Computed values

According to PBEsol, MoCo3GeSi3 (space group No. 146) (at 4 gigapascals) has a ΔV/V of -1.889 %.

According to PBE0, MgO (space group F-43m) (on the lattice of ZnO) has a calculated direct gap E_g,dir of 5.958 eV. As measured, unstrained MgO (magnesia, Fm-3m) has a band gap of 7.8 eV.

According to PBE, VNb3N4 (space group No. 166) (at 4 gigapascals) has an a of 3.063 Å, a unit cell dimension c of 30.02 Å, a crystallographic density D_x of 7.876 g cm⁻³, a mean nearest-neighbour distance of 2.155 Å, a minimum first-shell distance around V of 2.097 Å and a longest V–X distance (X = first-shell neighbor) of 2.097 Å.

According to PBE+U, Gd10CoSn3 (space group No. 194) has a magnetic moment per atom of 5.3 Bohr magnetons per atom.